First-principles data

[DFT-r2SCAN] Ca2ZnBiN in P4/mmm, for T = 600 K: frequency at which the normalised accumulated lattice thermal conductivity for 100 nm crystallites reaches 50% = 65 cm-1, frequency at which the normalised accumulated lattice thermal conductivity for 100 nm crystallites reaches 90% = 207 cm-1
[DFT-r2SCAN] Mg2SnSiP4 in I-4, at 300 K: frequency at which the normalised accumulated lattice thermal conductivity for 100 nm crystallites reaches 50% = 76 cm-1, frequency at which the normalised accumulated lattice thermal conductivity for 100 nm crystallites reaches 90% = 215 cm-1
[DFT-r2SCAN] zirconium nitride fluoride (ZrNF) in P2_1/c, for T = 600 K: frequency at which the normalised accumulated lattice thermal conductivity for 100 nm crystallites reaches 50% = 141 cm-1, frequency at which the normalised accumulated lattice thermal conductivity for 100 nm crystallites reaches 90% = 588 cm-1
[r²SCAN+rVV10] Tl2MnSnTe4 in I-42m, for T = 300 K: frequency at which the normalised accumulated lattice thermal conductivity for 100 nm crystallites reaches 50% = 34 cm-1, frequency at which the normalised accumulated lattice thermal conductivity for 100 nm crystallites reaches 90% = 174 cm-1
[DFT-r2SCAN] WGe2 in Pnma, at 300 K: frequency at which the normalised accumulated lattice thermal conductivity for 100 nm crystallites reaches 50% = 109 cm-1, frequency at which the normalised accumulated lattice thermal conductivity for 100 nm crystallites reaches 90% = 183 cm-1
[DFT-r2SCAN] FeGeOS in Pca2_1, for T = 300 K: frequency at which the normalised accumulated lattice thermal conductivity for 100 nm crystallites reaches 50% = 49 cm-1, frequency at which the normalised accumulated lattice thermal conductivity for 100 nm crystallites reaches 90% = 158 cm-1
[r²SCAN+U] trivanadium heptoxide (V3O7) in C2/c, for T = 600 K: frequency at which the normalised accumulated lattice thermal conductivity for 100 nm crystallites reaches 50% = 82 cm-1, frequency at which the normalised accumulated lattice thermal conductivity for 100 nm crystallites reaches 90% = 549 cm-1
[DFT-r2SCAN] TaN in I41md, at 600 K: frequency at which the normalised accumulated lattice thermal conductivity for 100 nm crystallites reaches 50% = 170 cm-1, frequency at which the normalised accumulated lattice thermal conductivity for 100 nm crystallites reaches 90% = 225 cm-1
[DFT-r2SCAN] ZnInRhO4 in Imma, for T = 300 K: frequency at which the normalised accumulated lattice thermal conductivity for 100 nm crystallites reaches 50% = 87 cm-1, frequency at which the normalised accumulated lattice thermal conductivity for 100 nm crystallites reaches 90% = 218 cm-1
[r²SCAN+U] calcium manganese pyrophosphate (CaMnP2O7) in P-1, for T = 300 K: frequency at which the normalised accumulated lattice thermal conductivity for 100 nm crystallites reaches 50% = 80 cm-1, frequency at which the normalised accumulated lattice thermal conductivity for 100 nm crystallites reaches 90% = 261 cm-1
[DFT-r2SCAN] Ca2LaNbO6 in Pc, for T = 300 K: frequency at which the normalised accumulated lattice thermal conductivity for 100 nm crystallites reaches 50% = 53 cm-1, frequency at which the normalised accumulated lattice thermal conductivity for 100 nm crystallites reaches 90% = 309 cm-1
[DFT-r2SCAN] manganese aluminum germanide (MnAlGe) in Pnma, for T = 600 K: frequency at which the normalised accumulated lattice thermal conductivity for 100 nm crystallites reaches 50% = 79 cm-1, frequency at which the normalised accumulated lattice thermal conductivity for 100 nm crystallites reaches 90% = 167 cm-1
[DFT-r2SCAN] IrF4 in Fdd2, at 600 K: frequency at which the normalised accumulated lattice thermal conductivity for 100 nm crystallites reaches 50% = 43 cm-1, frequency at which the normalised accumulated lattice thermal conductivity for 100 nm crystallites reaches 90% = 112 cm-1
[DFT-r2SCAN] CsVN2 in Fd-3m, for T = 300 K: frequency at which the normalised accumulated lattice thermal conductivity for 100 nm crystallites reaches 50% = 218 cm-1, frequency at which the normalised accumulated lattice thermal conductivity for 100 nm crystallites reaches 90% = 386 cm-1
[r²SCAN+U] nickel selenate (NiSeO4) in Cmcm, for T = 600 K: frequency at which the normalised accumulated lattice thermal conductivity for 100 nm crystallites reaches 50% = 93 cm-1, frequency at which the normalised accumulated lattice thermal conductivity for 100 nm crystallites reaches 90% = 211 cm-1
[DFT-r2SCAN] Fe2Se3S in Pm, for T = 300 K: frequency at which the normalised accumulated lattice thermal conductivity for 100 nm crystallites reaches 50% = 127 cm-1, frequency at which the normalised accumulated lattice thermal conductivity for 100 nm crystallites reaches 90% = 226 cm-1